Computed values

- gaseous SiMe(SH)⁻, doublet, anion of: methyl(sulfanyl)silicon: ωB97X-D3(BJ) ZPVE 1.228 eV, lowest harmonic vibrational wavenumber 166 cm^-1, maximum harmonic wavenumber ν̃_max 3086 cm^-1
- gaseous CH4⁺, doublet, cation of: methane: ωB97X-D3(BJ) ZPVE 1.019 eV, lowest harmonic vibrational wavenumber 154 cm^-1, maximum harmonic wavenumber ν̃_max 3310 cm^-1